Calculated properties

gaseous TeMe(SiH3), name: methyl(silyl)tellurium by ωB97M-V//ωB97X-D3(BJ) (remark: not checked against measurements; spin-contaminated) → vertical electron detachment energy of the weakly bound anionic fragment complex 2.36 eV
am-InGaZnO4 with a surface OH concentration of 6.9 per nm², Al atom (in C3H8AlO2; bonded to 2 O, and to 2 O of the surface) of the adsorbed product of the step O-AlMe(OiPr)* + H2O → O-Al(OH)(OiPr)* + CH4 (earlier: AlMe2(OiPr) monomer binds at O-H and loses Me as CH4), adsorbed at an areal density of 0.86/nm² by r²SCAN on r²SCAN+rVV10 geometries (remark: one small patch, and a learned potential made the glass; the surface is metastable, as it has a lower form; the product may have lower forms) → Q_Bader of Al (ground state) 2.47 e, final-state partial charge on Al from Bader analysis, including the charge of the core hole 2.93 e, change in adsorbate Bader electron population from the ground state to the core-hole state (overestimates electron transfer) 0.33
gas-phase dissociation Mg(OAc)⁺ → Mg + OAc⁺ (rearranged) by ωB97M-V//ωB97X-D3(BJ) (remark: not checked against measurements) → ΔE_diss(0 K) 4.44 eV
interstitial C at the coincidence interface of tetragonal MoSi2(110) with Ru(0001), one solute atom per 1.24 nm², matched at 7:19 surface cells, rotated by 4.2°, Ru strained by 1.6% and 1.3% by DFT (PBEsol) (remark: not checked against measurements; an idealized interface, with no sites tried inside the Ru) → segregation energy at the most stable site, relative to an interstitial site in bulk MoSi2 (negative = favourable) -3.49 eV
dissociative electron attachment to gas-phase Al(CF3) giving Al⁻ + CF3 by B2GP-PLYP-D3(BJ)//ωB97X-D3(BJ) (remark: not checked against measurements) → 0 K thermochemical threshold energy 2.70 eV
gas-phase reaction SiBr3N(CH3)2 → SiBr3NCH3 + CH3 by a collision-limit estimate on CCSD(T)//PBE0-D3(BJ) with Lindemann falloff (remark: not checked against measurements) → log10 of the upper-bound rate coefficient in s⁻¹ (300 °C, 100 Pa N2 buffer gas) -13.6
c-indium oxide, S_O center, charge +1, spin 1/2, about C1 symmetry, nucleus: S with 4 In at 2.36 to 2.81 Å and 1 O at 2.38 Å, part of the defect and with the most spin by HSE06 hybrid DFT (remark: this charge is never the stable one; the isotropic part lacks core polarization) → isotropic ³³S hyperfine constant 68.7 MHz, anisotropic ³³S hyperfine parameter b (A∥ = a + 2b) 44.0 MHz
gaseous Te(NMe2), name: (dimethylamido)tellurium by ωB97M-V//ωB97X-D3(BJ) → energy of the optimised anion relative to the vertically formed anion -0.40 eV
formation of acac_ads and H_ads from Hacac_ads on the Rh(211) slab, Hacac: acetylacetone (enol), acac: acetylacetonate by rev-vdW-DF2 (remark: not checked against measurements) → Δ_rE for separately adsorbed species -0.25 eV
amorphous ternary oxide containing gallium and zinc in a mole ratio of 1 to 1, Ga atom (bonded to 4 O at 1.81 to 1.89 Å), defect-free, melt-quenched sample 2 by r²SCAN with semicore states (remark: such values missed their lab check; a learned potential made the glass) → ⁷¹Ga quadrupole coupling constant (C_Q) 19.7 MHz
oxygen vacancy with incorporated nitrogen near the interface between amorphous Al2O3 and the amorphous InGa3Zn2O8 beneath it, 4.9 Å into the a-InGa3Zn2O8 from interface 1 by HISS (remark: one site in one model; shallow levels aren't counted; includes a wider rearrangement of the stack) → stable charge state at the VBM of amorphous InGa3Zn2O8 3 e, charge state of lowest formation energy at the conduction band minimum of amorphous InGa3Zn2O8 -1 e
CF4 on the bare (110) surface of rutile SnO2, molecular adsorption, coverage 0.78 nm⁻² by rev-vdW-DF2//r²SCAN+rVV10 (remark: not checked against measurements; depends on the slab's thickness) → adsorbate binding energy E_b (more negative = stronger binding) -0.28 eV